Calculated properties

compound, case, method, remark, "common logarithm of the net per-site reaction rate in s⁻¹ at 150 °C, competition from other reactions ignored", "common logarithm of the net per-site reaction rate in s⁻¹ at 250 °C, competition from other reactions ignored", "common logarithm of the net per-site reaction rate in s⁻¹ at 350 °C, competition from other reactions ignored"
clean (110) surface of molybdenum, "reaction [C2H5O]* + Ru(tmm)(CO)3 → [C2H5O]Ru(tmm)(CO)2* + CO (Ru(tmm)(CO)3 = tricarbonyl(trimethylenemethane)ruthenium) at a full inhibitor layer of ethanol (bound by EtOH → C2H5O* + ½ H2; 5.9 per nm²), less one molecule per cell,, surface cell area 1.54 nm², p = 10 Pa", transition-state theory on r2SCAN+rVV10, "not checked against measurements; a lower path may exist; from a constrained structure, not a true saddle; the reference layer relaxed to a lower form; the top may be a constrained point on the way into the layer; with estimated vibrations", -7.7, -6.7, -5.9